First-principles data

PBEsol ΔSCF on r²SCAN+rVV10 geometries run on hydroxylated monoclinic HfO₂ (001) facet with 7.6 μ-OH groups per nm², Cl atom (bonded to Hf, and to Hf of the surface; accepting an H bond from O) of intact adsorbed HfCl4, surface coverage 0.95 nm⁻² (remark: its lab check passed, but had no case like this; partly dissociated, with a bond stretched by over 18%) finished: binding energy E_b of the chlorine 2p3/2 level with respect to the vacuum level of the surface without adsorbates (calibrated to one measured line) = 203.90 eV